Q: What does rev-vdW-DF2 give for Pb2Si3C3Sn2 [R3m] (fixed Ge2Si3C3Sn2 cell)?
A: The average nearest-neighbor distance is 2.131 Å and the mean first-shell distance ⟨R⟩ for the Pb site is 2.794 Å.